First-principles data

Crystal	Symmetry	Method	Result
La₂CrIr₃As₄	No. 115	DFT-r2SCAN	magnitude of CQ(Cr) 8.96 MHz; highest ν_NQR(Cr) 4.48 MHz
NaVTeO₆	No. 163	DFT-r2SCAN	magnitude of CQ(O) 4.94 MHz; highest ν_NQR(O) 1.45 MHz
LaGa₂Al	No. 12	DFT-r2SCAN	magnitude of CQ(Al) 3.05 MHz; highest ν_NQR(Al) 0.915 MHz
BaRuOF₄	No. 57	DFT-r2SCAN	magnitude of CQ(Ru) 120 MHz; highest ν_NQR(Ru) 35.2 MHz; electric field gradient (EFG) Vzz at oxygen nuclei 7.16 ×10²¹ V/m²; O quadrupolar asymmetry parameter ηQ 0.54; magnitude of CQ(O) 4.43 MHz; highest ν_NQR(O) 1.26 MHz
BaZrSi2O7	P21/c	DFT-r2SCAN	magnitude of CQ(Zr) 18.3 MHz; highest ν_NQR(Zr) 5.43 MHz
Pb₂TiO(SeO₃)₂ClF	No. 4	DFT-r2SCAN	magnitude of CQ(Cl) 4.45 MHz; highest ν_NQR(Cl) 2.28 MHz; electric field gradient (EFG) Vzz at fluorine nuclei 4.93 ×10²¹ V/m²; F quadrupolar asymmetry parameter ηQ 0.24
LaMgAg	No. 187	DFT-r2SCAN	magnitude of CQ(Mg) 7.54 MHz; highest ν_NQR(Mg) 2.26 MHz; electric field gradient (EFG) Vzz at silver nuclei 10.8 ×10²¹ V/m²; Ag quadrupolar asymmetry parameter ηQ 0.00
Mg₂MnTiN₄	No. 10	DFT-r2SCAN	magnitude of CQ(Ti) 3.83 MHz; highest ν_NQR(Ti) 0.805 MHz